| Compound | Symmetry | Theory | Result | measured |
|---|---|---|---|---|
| YNb4C5 | R-3m | r²SCAN | density 7.20 g/cm³; energy above competing phases 30 meV/atom; cohesive energy 7.40 eV/atom; states at Fermi level 0.31 per eV per atom | - |
| CaSn₂Cl₆ | Amm2, #38 | r²SCAN | density 3.43 g/cm³; energy above competing phases 19 meV/atom; cohesive energy 3.48 eV/atom | - |
| La₃BiO₄Cl₄ | Amm2, #38 | r2SCAN+rVV10 | density 6.00 g/cm³; cohesive energy 5.73 eV/atom | - |
| Bi₂O₃ | P4₂/mnm, #136 | r2SCAN+rVV10 | density 9.52 g/cm³; energy above competing phases 87 meV/atom; cohesive energy 3.95 eV/atom | Bi2O3 (monoclinic, P21/c): cohesive energy 3.573 eV per atom (0 K); Bi2O3 (α (bismite), P21/c): density 9.371 g/cm³ (298 K, X-ray density) |
| KBe₂F₅ | P321, #150 | r2SCAN+rVV10 | density 2.54 g/cm³; energy above competing phases 5 meV/atom; cohesive energy 5.09 eV/atom | - |
| Ba(IO3)2 | C2/c | GGA-PBE | density 4.55 g/cm³; energy above competing phases -149 meV/atom; cohesive energy 3.63 eV/atom | density 5.23 g/cm³ (293 K) |
| Sr₅SnBr₆ | C2/m, #12 | r2SCAN+rVV10 | density 3.73 g/cm³; energy above competing phases 71 meV/atom; cohesive energy 3.78 eV/atom | - |
| ZrCoRhSn | F4̄3m, #216 | r²SCAN | density 9.37 g/cm³; cohesive energy 5.41 eV/atom; states at Fermi level 0.16 per eV per atom | - |
| Cs₂Na₂IrO₄ | C2/m, #12 | r²SCAN | density 5.73 g/cm³; energy above competing phases 4 meV/atom; cohesive energy 3.84 eV/atom | - |
| Mg₅Hg₃ | P6₃/mcm, #193 | r²SCAN | density 6.97 g/cm³; energy above competing phases -3 meV/atom; cohesive energy 1.47 eV/atom; states at Fermi level 0.26 per eV per atom | - |
| LuFe₅Al₇ | Imm2, #44 | r²SCAN | density 5.76 g/cm³; energy above competing phases -3 meV/atom; cohesive energy 4.42 eV/atom; states at Fermi level 0.35 per eV per atom | - |
| LaPd₂In | P6₃/mmc, #194 | GGA-PBE | density 8.62 g/cm³; energy above competing phases -21 meV/atom; cohesive energy 4.28 eV/atom; states at Fermi level 0.53 per eV per atom | - |
| KMnF₄ | P2/c, #13 | r2SCAN+rVV10 | density 3.06 g/cm³; energy above competing phases 50 meV/atom; cohesive energy 4.30 eV/atom | - |
| HfTaO₃N | P2₁, #4 | r²SCAN | density 10.73 g/cm³; energy above competing phases 112 meV/atom; cohesive energy 7.48 eV/atom | - |
| CeRh₃Ga₂ | P6/mmm, #191 | GGA-PBE | density 9.35 g/cm³; energy above competing phases -32 meV/atom; cohesive energy 5.22 eV/atom; states at Fermi level 1.13 per eV per atom | - |
| SnSeS | P3m1 | r²SCAN | density 4.88 g/cm³; energy above competing phases 14 meV/atom | - |
| PmRe4Si2 | Cmmm | r²SCAN | density 13.25 g/cm³; energy above competing phases 19 meV/atom; states at Fermi level 0.67 per eV per atom | - |
| Cs₄FeCr₃O₈ | P4̄, #81 | r2SCAN+U | density 4.88 g/cm³; states at Fermi level 0.09 per eV per atom | - |
| β-Cu2P2O7 | C2/m | vdW-DF3-opt2 | density 4.07 g/cm³; energy above competing phases -21 meV/atom | Cu2P2O7 (C2/c): density 4.15 g/cm³ |
| ReNCl₄ | I4, #79 | r2SCAN+U+rVV10 | density 4.20 g/cm³ | - |
| CaFe₁₁O₁₆ | Cm, #8 | r2SCAN+U | density 4.79 g/cm³; energy above competing phases 43 meV/atom | - |
| LaGaAl₃ | I4mm, #107 | r²SCAN | density 4.65 g/cm³; energy above competing phases -1 meV/atom; cohesive energy 3.98 eV/atom; states at Fermi level 0.49 per eV per atom | - |
| NaLiIn2Sn2 | P-4m2 | r²SCAN | density 5.12 g/cm³; cohesive energy 2.59 eV/atom; states at Fermi level 0.031 per eV per atom | - |
| Sc₂NiC₂ | P4/mbm, #127 | r²SCAN | density 5.08 g/cm³; energy above competing phases 142 meV/atom; cohesive energy 6.00 eV/atom; states at Fermi level 0.45 per eV per atom | - |
| IrSbTe | P213 | r²SCAN | density 10.94 g/cm³; energy above competing phases -91 meV/atom; cohesive energy 4.46 eV/atom | density 11.2 g/cm³ (pyrite type, 298 K, ordered, X-ray density) |
| FeNiSb2 | Pnnm | r²SCAN | density 8.20 g/cm³; cohesive energy 3.66 eV/atom; states at Fermi level 0.43 per eV per atom | - |
| MoOCl₃ | P4̄2₁m, #113 | r2SCAN+U+rVV10 | density 3.25 g/cm³; energy above competing phases -19 meV/atom | MoOCl3 (monoclinic, P21/c): density 3.151 g/cm³ (single crystal, X-ray density, X-ray diffraction) |
| Ba₃In₂P₄ | Pnnm, #58 | r²SCAN | density 4.59 g/cm³; energy above competing phases 9 meV/atom; cohesive energy 3.73 eV/atom | - |
| HfRh₃B | Pm3̄m, #221 | r²SCAN | density 12.03 g/cm³; energy above competing phases 43 meV/atom; cohesive energy 6.59 eV/atom; states at Fermi level 0.02 per eV per atom | - |
| La₂Mn₃O₉ | P3̄m1, #164 | r²SCAN | density 6.11 g/cm³; cohesive energy 5.70 eV/atom | - |
| Mg₂NiH₆ | Fm3̄m, #225 | r²SCAN | density 2.94 g/cm³; energy above competing phases 116 meV/atom; cohesive energy 2.57 eV/atom; states at Fermi level 0.13 per eV per atom | - |
| U₂BiSb | R3̄m, #166 | r2SCAN+rVV10 | density 10.53 g/cm³; energy above competing phases -15 meV/atom; cohesive energy 4.85 eV/atom; states at Fermi level 0.20 per eV per atom | - |